Simulation summary

the third transition state in the aqueous cleavage of the Sn-O bond of SnF3-OSi(OH)3 (a cluster model of a silicate of Sn) by H2O2 (keeping its O-O bond), 3 further explicit waters, etchant at 1 mol/L, a path on which the metal first binds the new group; at this point: Sn-O breaks by ωB97M-V/SMD//B3LYP-D4 => Wiberg bond order between the central Sn and the leaving O 0.12, IAO partial charge of the central Sn 2.05 e, IAO charge q(O) of the leaving atom -0.89 e
second transition state in the aqueous cleavage of the Sn-O bond of Sn(CH3)(OH)2-OSn(OH)2CH3 (a cluster model of a tin-oxo resist) by HO2⁻ (keeping its O-O bond), 3 further explicit waters, etchant at 1 mol/L, a path on which the metal first binds the new group; at this point: Sn-O breaks by ωB97M-V/SMD//B3LYP-D4 => Wiberg bond order between the central Sn and the leaving O 0.09, IAO partial charge of the central Sn 1.80 e, IAO charge q(O) of the leaving atom -0.88 e